Computed values

Formula	Symmetry	Case	Theory	Volume per atom [Å³ per atom]
InGa2Al5N8	P-42m	-1% biaxial strain in the (001) plane	PBE	11
NaLiAl2S4	C2221	-	PBEsol	22
cubic NdRuO3	#221	-	PBE	12
WMoS2Te2	P-6m2	+1.6% biaxial strain in the (0001) plane	r2SCAN+rVV10	22